Simulation summary

1. CrMnRhZn (F-43m): r²SCAN reflectivity (450 nm) 41 %, reflectivity (550 nm) 51 %, reflectivity (633 nm) 53 %, reflectivity (650 nm) 54 %
2. Ca2Ni2Sn (C2/c, monoclinic): r²SCAN reflectivity (450 nm) 46 %, reflectivity (550 nm) 55 %, reflectivity (633 nm) 56 %, reflectivity (650 nm) 57 %
3. LaGe3 (P6_3/mmc, hexagonal): r²SCAN reflectivity (450 nm) 60 %, reflectivity (550 nm) 65 %, reflectivity (633 nm) 63 %, reflectivity (650 nm) 62 %
4. Sc3PtC (Imma): r²SCAN reflectivity (450 nm) 41 %, reflectivity (550 nm) 44 %, reflectivity (633 nm) 39 %, reflectivity (650 nm) 38 %
5. W2Rh9Ga (P4/mmm): r²SCAN reflectivity (450 nm) 71 %, reflectivity (550 nm) 69 %, reflectivity (633 nm) 64 %, reflectivity (650 nm) 63 %
6. AgNiF4 (Cmmm, orthorhombic): r2SCAN+U reflectivity (450 nm) 9 %, reflectivity (550 nm) 10 %, reflectivity (633 nm) 11 %, reflectivity (650 nm) 11 %
7. LaSiBi (Cmcm, orthorhombic): r2SCAN+rVV10 reflectivity (450 nm) 49 %, reflectivity (550 nm) 45 %, reflectivity (633 nm) 47 %, reflectivity (650 nm) 47 %
8. HfGa2Al6 (C2/m): r²SCAN reflectivity (450 nm) 74 %, reflectivity (550 nm) 74 %, reflectivity (633 nm) 72 %, reflectivity (650 nm) 72 %
9. Ni3RuSi4 (Pm): r²SCAN reflectivity (450 nm) 44 %, reflectivity (550 nm) 48 %, reflectivity (633 nm) 49 %, reflectivity (650 nm) 49 %
10. HfTi2AuC (P4/mmm): r²SCAN reflectivity (450 nm) 53 %, reflectivity (550 nm) 48 %, reflectivity (633 nm) 50 %, reflectivity (650 nm) 50 %
11. Mg3PdGa3 (C2/m, monoclinic): r²SCAN reflectivity (450 nm) 71 %, reflectivity (550 nm) 69 %, reflectivity (633 nm) 70 %, reflectivity (650 nm) 71 %
12. ZrRhSi (P-62m, hexagonal): r²SCAN reflectivity (450 nm) 50 %, reflectivity (550 nm) 51 %, reflectivity (633 nm) 52 %, reflectivity (650 nm) 52 %